Calculations on a W₅As₄(110) slab (space group I4/m) (13.6 Å thick) with optPBE-vdW yield a WF of 4.32 eV.

With r2SCAN+SOC, we obtain for neutral Nb on the Rh site in NbRhSi (space group Pnma) (supercell of 24 atoms) a density of states within about 0.4 eV of the Fermi energy of 0.476 states/eV per atom.

With r2SCAN, we obtain for ZnCd₃Hg₆S₄Te₆ (space group Pm) an atomic volume of 30.7 Å3/atom.

Calculations on Zr₂CoGa (space group P2₁/m) with PBEsol yield a density of states within about 0.2 eV of the Fermi energy of 0.817 states/eV per atom, a VRH shear modulus G of 44.84 GPa, a Hill Young's modulus E_H of 120.8 GPa, a Hill-averaged Poisson ratio of 0.347, a longitudinal wave velocity of the polycrystalline aggregate of 5.092 km s⁻¹ and a transverse wave speed c_T in a polycrystalline solid of 2.463 km s⁻¹.